We ran HSE on monoclinic Ca5SrO6 (C2/m) and found that its computed band gap Eg is 5.19 eV.

When monoclinic Pu2Ba3O7 (C2/m) is calculated with r²SCAN+U, the computed band gap Eg is 1.85 eV.

When triclinic C5H10N2S5 (P-1) is calculated with r²SCAN+rVV10, the computed band gap Eg is 3.24 eV.

When orthorhombic La2P4O13 (C222_1) is calculated with HSE, the computed band gap Eg is 7.39 eV.